{"compound": "elementary step Ru(acac)2(CO)₂(ads) → Ru(acac)(CO)₂(ads) + acac(ads) on CO-precovered Ru(0001) (5.7 CO/nm²)", "system": "1.59 nm² cell, acac: acetylacetonate", "method": "r2SCAN+rVV10//rev-vdW-DF2", "remark": "the same calculation in rev-vdW-DF2 missed its lab check on clean surfaces' barriers; a lower path may have been missed; DFT didn't follow the whole path", "reaction barrier measured from the adsorbed reactant [eV]": 1.11}
{"compound": "*HCO → *CO + *H on NiAl(100) (Al-terminated)", "method": "optB88-vdW//rev-vdW-DF2", "remark": "the same calculation in rev-vdW-DF2 missed its lab check", "reaction barrier measured from the adsorbed reactant [eV]": 1.93}
{"compound": "SiH₂OCH₃* → CH₃O* + SiH₂* on the Si-terminated HfSi(210) surface (b < c < a)", "method": "r2SCAN+rVV10//rev-vdW-DF2", "remark": "the same calculation in rev-vdW-DF2 missed its lab check", "reaction barrier measured from the adsorbed reactant [eV]": 0.70}
{"compound": "the reaction N2* → 2 N* on Si-terminated NbSi2(10-12) precovered with 5.9 N per nm²", "system": "1.53 nm² cell", "method": "RPBE//rev-vdW-DF2", "remark": "the surface itself rearranges; the layer rearranges into a lower form than its reference; counts from the reactant's rearranged layer; the reactant is unbound in this method, so this means little", "reaction barrier measured from the adsorbed reactant [eV]": 0.83}
{"compound": "reaction Co(cyclo[C(CHCH3)CHCHCHCH])(EtCp)* → Co(EtCp)* + cyclo[C(CHCH3)CHCHCHCH]* on Si-terminated CoSi2(111) precovered with 16.1 Si per nm²", "system": "1.49 nm² cell", "method": "RPBE//rev-vdW-DF2", "remark": "DFT didn't follow the whole path", "reaction barrier measured from the adsorbed reactant [eV]": 1.78, "reverse barrier referenced to the products adsorbed separately [eV]": 2.70}
{"compound": "reaction Ti(CH3CH(CH3)O)* → Ti(CH3CH(CH2)O)* + H* on Si/Ti-terminated C54-TiSi2(131) (axes a < b < c)", "method": "rev-vdW-DF2", "remark": "this method missed its lab check; the barrier may be too low, as DFT didn't follow the whole path", "reaction barrier measured from the adsorbed reactant [eV]": 0.60}
{"compound": "the reaction Al(CH3)3* → Al(CH3)2* + CH3* on Al-terminated θ-CuAl2(001) precovered with 2.2 Me-amd per nm²", "system": "1.83 nm² cell, Me-amd: N,N'-dimethylacetamidinate", "method": "r2SCAN+rVV10//rev-vdW-DF2", "remark": "the same calculation in rev-vdW-DF2 missed its lab check on clean surfaces' barriers; the layer has a lower arrangement that the search missed", "reaction barrier measured from the adsorbed reactant [eV]": 0.43, "reverse barrier referenced to the products adsorbed separately [eV]": 0.59, "E_TS − E(gas-phase reactant) [eV]": -0.82}
{"compound": "step HCOOH* → HCO* + OH* on the (110) surface of molybdenum precovered with 2.3 (Cp) per nm²", "system": "1.75 nm² cell", "method": "optB88-vdW//rev-vdW-DF2", "remark": "the same calculation in rev-vdW-DF2 missed its lab check on clean surfaces' barriers", "reaction barrier measured from the adsorbed reactant [eV]": 0.16, "reverse barrier referenced to the products adsorbed separately [eV]": 1.45}
{"compound": "reaction cyclo[CH2CHCHCHCHCH]* → C6H6* + H* on Mo/Si-terminated tetragonal MoSi2(110)", "method": "rev-vdW-DF2", "remark": "this method missed its lab check", "reaction barrier measured from the adsorbed reactant [eV]": 0.87}
{"compound": "NH₃* → NH₂* + H* on Si/Ti-terminated Ti₅Si₃(0001)", "method": "r2SCAN+rVV10//rev-vdW-DF2", "remark": "the same calculation in rev-vdW-DF2 missed its lab check; run without spin, with rev-vdW-DF2's change with spin added; the program warned about an electronic state", "reaction barrier measured from the adsorbed reactant [eV]": 0.74, "E_TS − E(gas-phase reactant) [eV]": -0.63}
{"compound": "Ti(CH₃)Cl₃* dissociation to TiCl₃* and CH₃* on Al-precovered, Al-terminated Al₃Ti(110) (17.1 added atoms/nm²)", "system": "1.4 nm² cell", "method": "r2SCAN+rVV10//rev-vdW-DF2", "remark": "the same calculation in rev-vdW-DF2 missed its lab check on clean surfaces' barriers; the path may rise further; only an estimate, as no saddle converged", "reaction barrier measured from the adsorbed reactant [eV]": 0.17, "E_TS − E(gas-phase reactant) [eV]": -0.26}
{"compound": "surface step I2* → 2 I* over mixed Ni/Si-terminated NiSi(111) carrying 13.0 O per nm²", "system": "1.16 nm² cell", "method": "optB88-vdW//rev-vdW-DF2", "remark": "the same calculation in rev-vdW-DF2 missed its lab check on clean surfaces' barriers; the surface itself rearranges; the layer rearranges into a lower form than its reference; an adsorbed state may be short-lived; the layer has a lower arrangement that the search missed; counts from the reactant's rearranged layer; the top may be too high, as its layer is in a higher form than the reactant's; may include a further rebuilding of the surface; only an estimate, as no saddle converged", "reaction barrier measured from the adsorbed reactant [eV]": 0.38}
{"compound": "HCOOH* → CHOH* + O* on Ir(211) at a MeCp precoverage of 1.6 nm⁻²", "system": "1.82 nm² cell", "method": "r2SCAN+rVV10//rev-vdW-DF2", "remark": "the same calculation in rev-vdW-DF2 missed its lab check on clean surfaces' barriers", "reaction barrier measured from the adsorbed reactant [eV]": 0.61, "reverse barrier referenced to the products adsorbed separately [eV]": 1.33}
{"compound": "surface step H₂* → 2 H* over mixed Al/Sc-terminated Al₃Sc(111) carrying 8.6 Cl per nm²", "system": "1.16 nm² cell", "method": "rev-vdW-DF2", "remark": "this method missed its lab check on clean surfaces' barriers", "reaction barrier measured from the adsorbed reactant [eV]": 0.56, "reverse barrier referenced to the products adsorbed separately [eV]": 1.08, "E_TS − E(gas-phase reactant) [eV]": 0.50}
{"compound": "O transfer to the surface (MoOCl₄* → MoCl₄* + O*) on the Si-terminated Mo₃Si(110) slab with a preadsorbed I layer of 5.2 atoms nm⁻²", "system": "1.35 nm² cell", "method": "optB88-vdW//rev-vdW-DF2", "remark": "the same calculation in rev-vdW-DF2 missed its lab check on clean surfaces' barriers; the layer rearranges into a higher form than its reference, and a lower one may exist", "reaction barrier measured from the adsorbed reactant [eV]": 1.44, "E_TS − E(gas-phase reactant) [eV]": -1.02}
{"compound": "CH₃C(O)CHC(CH₂)O* → CH₃C(O)CHCCH₂* + O* on Si-terminated PtSi(011) (b < a < c) with 15.8 Si nm⁻² preadsorbed", "system": "1.58 nm² cell", "method": "r2SCAN+rVV10//rev-vdW-DF2", "remark": "the same calculation in rev-vdW-DF2 missed its lab check on clean surfaces' barriers; the surface itself rearranges; the layer rearranges into a higher form than its reference, and a lower one may exist; the search may have missed a lower arrangement of the layer; the barrier may be too low, as DFT didn't follow the whole path", "reaction barrier measured from the adsorbed reactant [eV]": 0.71, "reverse barrier referenced to the products adsorbed separately [eV]": 1.62}
{"compound": "dissociation of adsorbed HI into adsorbed H and I on Si-terminated TaSi₂(10-12) precovered with 6.5 I per nm²", "system": "1.53 nm² cell", "method": "optB88-vdW//rev-vdW-DF2", "remark": "the same calculation in rev-vdW-DF2 missed its lab check on clean surfaces' barriers; the surface itself rearranges; an adsorbed state may be short-lived; the barrier may be too high, as the path starts above the reactants' lowest state; the layer rearranges into a higher form than its reference, and a lower one may exist; the search may have missed a lower arrangement of the layer", "reaction barrier measured from the adsorbed reactant [eV]": 1.12}
{"compound": "the reaction Co(CO)4* → Co(CO)3* + CO* on Al/Co-terminated CoAl(110) precovered with 4.4 H per nm²", "system": "0.91 nm² cell", "method": "rev-vdW-DF2", "remark": "this method missed its lab check on clean surfaces' barriers; it may split as it lands", "reaction barrier measured from the adsorbed reactant [eV]": 0.05}
{"compound": "SiH₃Cl* dissociation to SiH₂Cl* + H* on the (111) face of Si-terminated NiSi₂ carrying 5.2 CH₂CHCH₂ per nm²", "system": "1.15 nm² cell", "method": "rev-vdW-DF2", "remark": "this method missed its lab check on clean surfaces' barriers; the surface itself rearranges; the layer has a lower arrangement that the search missed; the layer rearranges into a higher form than its reference, and a lower one may exist; the search may have missed a lower arrangement of the layer", "reaction barrier measured from the adsorbed reactant [eV]": 1.40, "reverse barrier referenced to the products adsorbed separately [eV]": 2.08}
{"compound": "reaction HI* → H* + I* on Rh(111) precovered with 1.9 (EtCp) per nm²", "system": "1.57 nm² cell", "method": "RPBE//rev-vdW-DF2", "remark": "the saddle is mainly another motion than the bond's breaking; the reactant is unbound in this method, so this means little", "reaction barrier measured from the adsorbed reactant [eV]": 0.11}
{"compound": "the reaction Ta(NH2)Cp2* → TaCp2* + NH2* on N-terminated ε-TaN(10-11)", "method": "rev-vdW-DF2", "remark": "this method missed its lab check", "reaction barrier measured from the adsorbed reactant [eV]": 0.48}
{"compound": "CH₃OH* → CH₂OH* + H* on Al/Ru-terminated RuAl(110)", "method": "optB88-vdW//rev-vdW-DF2", "remark": "the same calculation in rev-vdW-DF2 missed its lab check", "reaction barrier measured from the adsorbed reactant [eV]": 0.76, "E_TS − E(gas-phase reactant) [eV]": 0.04}
{"compound": "dissociation step *SiF₂CH₃ → *CH₃ + *SiF₂ on the (111) facet of Pt", "method": "optB88-vdW//rev-vdW-DF2", "remark": "the same calculation in rev-vdW-DF2 missed its lab check", "reaction barrier measured from the adsorbed reactant [eV]": 0.62}
{"compound": "cleavage of SiH₃Cl* into SiH₃* and Cl* on the (100) face of Co/Si-terminated CoSi predosed with 1.3 iPr-amd per square nanometre", "system": "1.56 nm² cell, iPr-amd: N,N'-diisopropylacetamidinate", "method": "optB88-vdW//rev-vdW-DF2", "remark": "the same calculation in rev-vdW-DF2 missed its lab check on clean surfaces' barriers; it may split as it lands; the barrier may be too high, as the path starts above the reactants' lowest state", "reaction barrier measured from the adsorbed reactant [eV]": 0.63}
{"compound": "CHCHCCH* fragmentation step giving C₂H₂* + CHC* on a HfN(100) slab with an Hf/N mixed termination", "method": "RPBE//rev-vdW-DF2", "reaction barrier measured from the adsorbed reactant [eV]": 1.43}
{"compound": "SiH₂I₂* → SiH₂I* + I* on the Ni-terminated (100) surface of δ-Ni₂Si (b < a < c setting) with 5.7 CO/nm² preadsorbed", "system": "1.05 nm² cell", "method": "optB88-vdW//rev-vdW-DF2", "remark": "the same calculation in rev-vdW-DF2 missed its lab check on clean surfaces' barriers; the layer rearranges into a higher form than its reference, and a lower one may exist; it may split as it lands", "reaction barrier measured from the adsorbed reactant [eV]": 0.48}
{"compound": "the reaction CHOH* → CH* + OH* on Al/Cu-terminated η2-CuAl(001) (axes b < c < a)", "method": "RPBE//rev-vdW-DF2", "reaction barrier measured from the adsorbed reactant [eV]": 0.26}
{"compound": "the reaction CHOH* → COH* + H* on Si-terminated ZrSi2(021) (axes c < a < b)", "method": "optB88-vdW//rev-vdW-DF2", "remark": "the same calculation in rev-vdW-DF2 missed its lab check", "reaction barrier measured from the adsorbed reactant [eV]": 0.99}
{"compound": "WOCl₄(ads) → WOCl₃(ads) + Cl(ads) on WSi₂(112) (tetragonal, Si termination, I precoverage 5.6 nm⁻²)", "system": "1.24 nm² cell", "method": "r2SCAN+rVV10//rev-vdW-DF2", "remark": "the same calculation in rev-vdW-DF2 missed its lab check on clean surfaces' barriers; the surface itself rearranges; the layer rearranges into a higher form than its reference, and a lower one may exist; the layer has a lower arrangement that the search missed; the barrier may be too high, as the path starts above the reactants' lowest state; the saddle has no imaginary mode on a rigid slab; may include a further rebuilding of the surface", "reaction barrier measured from the adsorbed reactant [eV]": 0.73}
{"compound": "reaction AlH3(N(CH3)3)* → AlH3* + N(CH3)3* on Al-terminated D023-ZrAl3(110)", "method": "RPBE//rev-vdW-DF2", "reaction barrier measured from the adsorbed reactant [eV]": 0.58, "E_TS − E(gas-phase reactant) [eV]": -0.32}
{"compound": "Al(C₂H₅)₂Cl* → Al(C₂H₅)Cl* + C₂H₅* on Al-terminated Ni₂Al₃(10-11)", "method": "optB88-vdW//rev-vdW-DF2", "remark": "the same calculation in rev-vdW-DF2 missed its lab check", "reaction barrier measured from the adsorbed reactant [eV]": 0.24, "E_TS − E(gas-phase reactant) [eV]": -1.71}
{"compound": "elementary step H₂* → 2 H* on the Al/Ir-terminated (110) surface of IrAl bearing 8.8 preadsorbed CH₃ per nm²", "system": "1.02 nm² cell", "method": "rev-vdW-DF2", "remark": "this method missed its lab check on clean surfaces' barriers; the barrier may be too low, as DFT didn't follow the whole path", "reaction barrier measured from the adsorbed reactant [eV]": 1.34, "reverse barrier referenced to the products adsorbed separately [eV]": 1.99, "E_TS − E(gas-phase reactant) [eV]": 1.28}